Calculated properties

According to r2SCAN, monoclinic V3PtN (space group C2/m) has a 3d-projected local density of states at the Fermi level per eV per vanadium atom of 1.04, a 5d-projected local density of states at the Fermi level per eV per platinum atom of 0.38 and a 2p-projected local density of states at the Fermi level per eV per nitrogen atom of 0.051.
At the r2SCAN level, orthorhombic Sr3Sn2Ge2 (space group Immm) shows a 4d-projected local density of states at the Fermi level per eV per strontium atom of 0.37, a 5s-projected local density of states at the Fermi level per eV per tin atom of 0.038, a 5p-projected local density of states at the Fermi level per eV per tin atom of 0.31, a 4s-projected local density of states at the Fermi level per eV per germanium atom of 0.096 and a 4p-projected local density of states at the Fermi level per eV per germanium atom of 0.39.
At the r2SCAN level, tetragonal Zr2Pt9Au (space group P4/mmm) shows a 4d-projected local density of states at the Fermi level per eV per zirconium atom of 0.23, a 5d-projected local density of states at the Fermi level per eV per platinum atom of 0.67 and a 5d-projected local density of states at the Fermi level per eV per gold atom of 0.26.
At the r2SCAN level, MgHfFe4 (space group F-43m) shows a 5d-projected local density of states at the Fermi level per eV per hafnium atom of 0.99 and a 3d-projected local density of states at the Fermi level per eV per iron atom of 1.26.